First-principles data

* clean Si(001)-2×1, strained by +3.0% in its plane, reaction C (adatom) + Si (top layer) → C (top layer) + Si (adatom) (an adatom's exchange into the top layer), 2.51 nm² cell: r²SCAN+rVV10 (remark: not checked against measurements; a bare dimer is flat rather than buckled in some state; on this stretched face a flat dimer may be lower) activation barrier 1.00 eV, reverse barrier 1.30 eV
* buckled-dimer p(2×2) phase of the clean Si₀.₅Ge₀.₅ (100) face, reaction GeH4 → GeH3* + H*, 1.22 nm² cell: HSE06-D3(BJ)//r²SCAN+rVV10 (remark: r2SCAN+rVV10 missed its lab check on barriers; a lower path may exist; one random arrangement of the alloy) activation barrier (from the adsorbed state) 0.54 eV, transition-state energy (relative to the separated reactants) -0.07 eV
* a-SiO₂ slab with 4.1 surface OH per nm², reaction PhCOOH → C7H5O2* + H* (by O-H scission, opening one of the surface's Si-O bonds; PhCOOH = benzoic acid), 1.45 nm² cell: r²SCAN+rVV10 (remark: this method missed its lab check on barriers; one patch of a glass that a learned potential made; the slab has a lower form) activation barrier (from the adsorbed state) 1.23 eV, transition-state energy (relative to the separated reactants) -0.22 eV
* amorphous HfO2 with 6.7 OH per nm², reaction benzaldehyde → benzaldehyde* (bound by its C and its O), 1.19 nm² cell: r²SCAN+rVV10 (remark: this method missed its lab check on barriers; one patch of a glass that a learned potential made) activation barrier (from the adsorbed state) 0.58 eV, transition-state energy (relative to the separated reactants) -0.83 eV
* amorphous TiO2 with 4.1 OH per nm², reaction O-H* + Ru(PhEt)(Et-chd) → O-Ru(PhEt)(Et-chd·H)* (Ru(PhEt)(Et-chd) = (1-ethyl-1,4-cyclohexadiene)(ethylbenzene)ruthenium), 1.46 nm² cell: r²SCAN+rVV10 (remark: this method missed its lab check on barriers; a higher saddle may lie on the way; a lower path may exist; crowded by its periodic images; one patch of a glass that a learned potential made; the saddle covers only part of the step) activation barrier (from the adsorbed state) 0.77 eV
* amorphous InGaZnO4 with 6.9 OH per nm², reaction O-SiH2(NHtBu)* + H2O → O-SiH2(OH)* + tBuNH2 (co-reactant's ligand exchange; following O-H* + SiH2(NHtBu)2 → O-SiH2(NHtBu)* + tBuNH2; the grafted Si is bonded to one O of the surface), 1.16 nm² cell: ωB97M-V//r²SCAN+rVV10 (remark: r2SCAN+rVV10 missed its lab check on barriers; one patch of a glass that a learned potential made) activation barrier (from the adsorbed state) 0.57 eV, transition-state energy (relative to the separated reactants) -0.07 eV, reverse barrier (from the adsorbed products) 0.93 eV, overall barrier (largest rise from any state to a later one, desorption included) 0.63 eV
* (111) surface of silicon with one H atop every top-layer Si atom, etch step (*Si)2SiF2 + HF(g) → (*Si)SiF3 + *SiH (HF breaking the Si-Si back bond; once the site has reacted with 1 HF), 1.15 nm² cell: ωB97M-V//r²SCAN+rVV10 (remark: r2SCAN+rVV10 missed its lab check on barriers) activation barrier (from the adsorbed state) 1.49 eV, transition-state energy (relative to the separated reactants) 1.24 eV, reverse barrier 2.54 eV
* chlorine-covered germanium (001) 2×1 surface, reaction H2(g) + Cl* → H* + HCl(g) (exchange with a surface group; the two bonds swap partners) at a surface Sn atom next to Ge, 2.56 nm² cell: HSE06-D3(BJ)//r²SCAN+rVV10 (remark: not checked against measurements) activation barrier (from the adsorbed state) 1.71 eV, transition-state energy (relative to the separated reactants) 1.65 eV, reverse barrier (from the adsorbed products) 1.20 eV, overall barrier (largest rise from any state to a later one, desorption included) 1.71 eV
* amorphous Si3N4 with 4.3 NH2 and 4.3 NH per nm², reaction [C5H7O2]* + Mo(NtBu)2(NMe2)2 → NMe2* + [C5H7O2]Mo(NtBu)2(NMe2) (Mo(NtBu)2(NMe2)2 = bis(tert-butylimido)bis(dimethylamido)molybdenum) at a full inhibitor layer of acetylacetone (enol) (bound by Hacac + NH2* → C5H7O2* + NH3; 3.4 per nm²), 1.16 nm² cell: optB88-vdW//r²SCAN+rVV10 (remark: not checked against measurements; crowded by its periodic images; from a constrained structure, not a true saddle; its edge-sharing tetrahedra may be unusually reactive; one patch of a glass that a learned potential made; the slab has a lower form) activation barrier (from the adsorbed state) 5.66 eV
* bare W(110), reaction HfCp2Cl2 → C10H9Cl2Hf* + H* (by C-H scission; HfCp2Cl2 = dichlorobis(cyclopentadienyl)hafnium) at a full inhibitor layer of acetic acid (bound by AcOH → C2H3O2* + ½ H2; 7.4 per nm²), less one molecule per cell,, 1.48 nm² cell: rev-vdW-DF2//r²SCAN+rVV10 (remark: not checked against measurements; from a constrained structure, not a true saddle; its electronic state is in doubt) activation barrier (from the adsorbed state) 4.55 eV
* otherwise clean GaAs(001)-c(4×4)α, reaction AsH3(g) + CH3* → AsH2* + CH4(g) (exchange with a surface group; the molecule's H atom bonds to the surface group's C atom, and the rest of the molecule stays on the surface) at a surface Ga atom, a neighbouring As bears H, the dimer is the middle one of its block, 1.28 nm² cell: rev-vdW-DF2//r²SCAN+rVV10 (remark: not checked against measurements) activation barrier (from the adsorbed state) 1.33 eV, transition-state energy (relative to the separated reactants) 0.90 eV, reverse barrier (from the adsorbed products) 1.16 eV
* a-Al₂O₃ slab with 7.2 surface OH per nm², reaction O-H* + Ru(EtCp)2 → O-Ru(EtCp)* + EtCpH (Ru(EtCp)2 = bis(ethylcyclopentadienyl)ruthenium), 1.11 nm² cell: ωB97M-V//r²SCAN+rVV10 (remark: r2SCAN+rVV10 missed its lab check on barriers; includes a surface proton's move; one patch of a glass that a learned potential made; the slab has a lower form) activation barrier (from the adsorbed state) 2.27 eV
* Ge(100)-(2×1):H with one H per dimer atom, reaction Ge2H6 → GeH3* + GeH3*, 1.28 nm² cell: HSE06-D3(BJ)//r²SCAN+rVV10 (remark: r2SCAN+rVV10 missed its lab check on barriers) activation barrier (from the adsorbed state) 2.58 eV, transition-state energy (relative to the separated reactants) 2.01 eV
* clean Si(001)-2×1, with one As atom in the nearest like top site that isn't bonded to the site, reaction SiH2Cl2(g) → SiHCl2* + H* (dissociative adsorption) at the two atoms of one dimer (bare Si and bare Si), 2.36 nm² cell: HSE06-D3(BJ)//r²SCAN+rVV10 (remark: r2SCAN+rVV10 missed its lab check on barriers) activation barrier (from the adsorbed state) 0.15 eV, transition-state energy (relative to the separated reactants) -0.37 eV, reverse barrier 2.20 eV, overall barrier (largest rise from any state to a later one) 0.15 eV
* bare C54-TiSi2(001), reaction SiMe2(NMe2)2 → C6H17N2Si* + H* (by C-H scission; SiMe2(NMe2)2 = bis(dimethylamino)dimethylsilane), 1.57 nm² cell: RPBE//r²SCAN+rVV10 (remark: r2SCAN+rVV10 missed its lab check on barriers; the slab has a lower form) activation barrier (from the adsorbed state) 1.20 eV, transition-state energy (relative to the separated reactants) 1.70 eV
* bare Co(0001) surface, reaction aniline → NHPh* + H* (by N-H scission), 0.84 nm² cell: RPBE//r²SCAN+rVV10 (remark: r2SCAN+rVV10 missed its lab check on barriers) activation barrier (from the adsorbed state) 0.83 eV, transition-state energy (relative to the separated reactants) 1.07 eV